First-principles data

Crystal	System	Functional	Remark	(+3/+2) charge transition level above the a-InGaZnO₄ VBM [eV]
W-on-Ga substitutional defect near the amorphous SiO₂/amorphous InGaZnO₄ heterointerface	in the amorphous InGaZnO₄, 6.1 Å away from interface 1	HISS	one site in one model; the glass itself may hold the carrier; includes a wider rearrangement of the stack; an unsure charge correction; the same calculation in HSE06 missed its lab check	3.05